Simulation summary

When the reaction AlH(N(CH3)2)2* → Al(N(CH3)2)2* + H* on Al/Cu-terminated θ-CuAl2(101) is calculated with optB88-vdW//rev-vdW-DF2 (remark: the same calculation in rev-vdW-DF2 missed its lab check), the activation energy from the adsorbed reactant is 0.70 eV and the TS energy vs. gas-phase reactant is -1.71 eV.

When the reaction AlBr2* → AlBr* + Br* on W(110) is calculated with r2SCAN+rVV10//rev-vdW-DF2 (remark: the same calculation in rev-vdW-DF2 missed its lab check; a bond is so stretched that an adsorbate may be little more than its pieces), the activation energy from the adsorbed reactant is 0.03 eV.

We ran optB88-vdW//rev-vdW-DF2 on Al(CH$_{3}$)$_{3}$* → Al(CH$_{3}$)$_{2}$* + CH$_{3}$* on Mo(110) precovered with 6.2 O atoms/nm² (1.12 nm² cell) (remark: the same calculation in rev-vdW-DF2 missed its lab check on clean surfaces' barriers; an adsorbed state may be short-lived) and found that its activation energy from the adsorbed reactant is 0.05 eV.

We ran rev-vdW-DF2 on the reaction Si2Cl6* → SiCl2SiCl3* + Cl* on Si-terminated NbSi2(10-12) precovered with 3.3 N(CH3)2 per nm² (1.53 nm² cell) (remark: this method missed its lab check on clean surfaces' barriers; an adsorbed state may be short-lived; the layer rearranges into a higher form than its reference, and a lower one may exist; the search may have missed a lower arrangement of the layer; getting through the layer probably has a higher barrier) and found that its activation energy from the adsorbed reactant is 0.06 eV.